First-principles data

| crystal | symmetry | system | method | remark | mean atomic volume [Å3/atom] |
|---|---|---|---|---|---|
| Ti4CoNi3 | Cm | Cm order with 25% unlike pairs | PET-OMat-S (machine-learned potential) | - | 13.6 |
| Hf2N (dihafnium nitride) | I41/amd | - | DFT (LDA) | - | 14.9 |
| AuCo2PdPt4 | P4mm | - | DFT (r2SCAN) | - | 14.6 |
| YNiS3 | Pnma | -2% biaxial strain in the (001) plane | DFT (PBEsol) | - | 17.0 |
| CuHf2PdTi2 | Cmmm | - | DFT (PBEsol) | - | 16.9 |
| Si6V2W | C222 | +2% uniaxial strain along [001] | DFT (r2SCAN) | - | 13.0 |
| I5TlZn2 | C2 | - | hybrid DFT (HSE06) | - | 44.7 |
| HgPSb | R3m | - | SevenNet-0 (machine-learned potential) | doubtful: it relaxed to a cell whose proportions differ from the given one's by over 8% | 29.0 |
| LaScOSe2 | P4/nmm | - | MACE-MPA-0 (machine-learned potential) | - | 22.3 |
| Cu4HfSe6Zr | Pm | +0.8% uniaxial strain along [010] | rev-vdW-DF2 | - | 21.6 |
| CuRu3Y2 | R-3m | +3.6% biaxial strain in the (0001) plane | DFT (r2SCAN) | - | 18.0 |
| Al4As4GaP | Imm2 | - | MACE-MPA-0 (machine-learned potential) | - | 22.9 |
| CTe2 | P42/mnm | at 1.5 GPa | rev-vdW-DF2 | - | 30.5 |
| InSc2Ti | P4/mmm | - | MS0 | - | 21.8 |
| NdNiBi | F-43m | - | DFT (PBEsol) | - | 22.9 |
| AtNdO | P4/nmm | - | r²SCAN+D3(BJ) | - | 26.4 |